First-principles data

## bare Si(100) p(2×2) surface with tilted dimers, surface Si atom (bonded to 3 Si, and to F of the adsorbate; 0.3 Å below the adsorbate-free surface's top heavy atom; one of 3 alike) beside reacted SF4 (split into FS (on Si) and 3 × F (on Si)), adsorbed at an areal density of 0.85/nm²
PBEsol ΔSCF on r2SCAN+rVV10 geometries results
remark: its lab check passed, but had no case like this; other products may be lower
E_B(Si 2p3/2) (adsorbate-free surface E_vac = 0, calibrated to one experimental line): 105.25 eV
Si 2p3/2 chemical shift referenced to the substrate's own Si 2p3/2 line: 0.91 eV

## amorphous SiO2 with 4.1 OH per nm², Si atom (in a molecule with no bond to the surface; bonded to O and 3 C) of intact adsorbed SiMe3(OEt), coverage 0.69 per nm²
HSE06 ΔSCF on r2SCAN+rVV10 geometries results
remark: its lab check passed, but had no case like this; one small patch, and a learned potential made the glass; the surface is metastable, as it has a lower form
E_B(Si 2p3/2) (adsorbate-free surface E_vac = 0, calibrated to one experimental line): 106.13 eV
Si 2p3/2 chemical shift referenced to the substrate's own Si 2p3/2 line: -2.79 eV